Formula, Symmetry, Case, Functional, Remark, "Binding energy Eb between the vacancy and the S interstitial (zero-point vibrations omitted, positive if binding is favourable) [eV]", "Trapping energy of interstitial sulfur at the vacancy (positive if trapping is favourable, including r2SCAN zero-point energy) [eV]"
Al₃Nb, I4/mmm, "S trapped at a vacancy of Al, most favorable of the nonequivalent Al sites, S surrounded by 4 Nb and 8 Al atoms", RPBE on rescaled r²SCAN geometries, not checked against measurements, 3.84, 3.88